| Compound | Symmetry | Case | Functional | Remark | Result |
|---|---|---|---|---|---|
| DyNi4Sn | Cmmm, orthorhombic | - | PET-OMat-S (machine-learned potential) | - | shear modulus (Hill average) 60.94 GPa; Young's modulus (Hill average) 158.8 GPa; Poisson's ratio (Hill average) 0.302; longitudinal speed of sound in a polycrystal 4.785 km/s; transverse speed of sound in a polycrystal 2.546 km/s; elastic Debye temperature 342.0 K |
| In5As3O3 | Pmm2, orthorhombic | - | DFT-r2SCAN | - | energy of formation -0.8 eV/atom |
| PtCuAl | Ama2 | - | WC | - | density of states within about 0.2 eV of the Fermi level 0.339 states/eV per atom |
| In4AsP3 | Pm-3m, cubic | +2% uniaxial strain along [110] | DFT-HSE06 | doubtful: the k-mesh, or the interpolation on it, may be too coarse | density of states within about 0.2 eV of the Fermi level 0.358 states/eV per atom |